First-principles data

When a zero-bias junction of FE ZrO<sub>2</sub>(001) (Pca2_1) with Ti-terminated TiN(111) on both sides (8 cation planes thick, rock-salt TiN strained to fit the film, abrupt single-domain model, polarization counted from cubic fluorite, with 1 O added for each outermost cation at its top interface, polarized away from the top interface) is calculated with r²SCAN+rVV10 (remark: not checked against measurements), the out-of-plane polarization at the film center normalized to the bulk value is 82 %.
When the Pd(111)/wz-Ga<sub>0.67</sub>Sc<sub>0.33</sub>N(0001)/Pd(111) heterostructure under short-circuit conditions (8 cation planes thick, ordered alloy with zigzag chains of the rarer cation, fcc Pd strained to fit the film, abrupt single-domain model) is calculated with r²SCAN+rVV10 (remark: not checked against measurements), the out-of-plane polarization at the film center normalized to the bulk value is 99 %.
We ran r²SCAN+rVV10 on the Mo(110)/wz-Al<sub>0.75</sub>Y<sub>0.25</sub>N(0001)/Mo(110) heterostructure under short-circuit conditions (8 cation planes thick, ordered alloy with zigzag chains of the rarer cation, bcc Mo strained to fit the film, single domain) (remark: not checked against measurements; the electrode is strained by up to 5.1%; an interface reacted) and found that its out-of-plane polarization at the film center normalized to the bulk value is 103 %.